DFT results

Formula & Case & Functional & Remark & Isotropic ⁷³Ge hyperfine coupling a [MHz] & Axial ⁷³Ge hyperfine coupling b (A∥ = a + 2b) [MHz] \\
\hline
Ge & Bi-vacancy complex, at the measured lattice, charge 0, spin 1/2, about Cs symmetry, nucleus: Ge with 4 Ge at 2.45 to 2.46 Å, 4.18 Å from the atom with the most spin, mean of 2 alike & HSE06 hybrid DFT & probably depends on the cell's size; sensitive to the k-mesh; rough, as it's sensitive to the k-mesh; the isotropic part lacks core polarization & -3.97 & -2.04 \\